Ba2AgTeO6 [Fm-3m] by HSE06 => sizes of the largest moments within atomic spheres (Ag) 0.48 μB
FrNiBr3 [P6_3/mmc] by HSE06 => sizes of the largest moments within atomic spheres (Ni) 1.65 μB
CrW3(PO4)6 [P1] by HSE06 => sizes of the largest moments within atomic spheres (Cr) 2.44 μB, sizes of the largest moments within atomic spheres (W) 0.43 μB
Cs2PdRh2S4 [Fmmm] by HSE06 => sizes of the largest moments within atomic spheres (Rh) 0.71 μB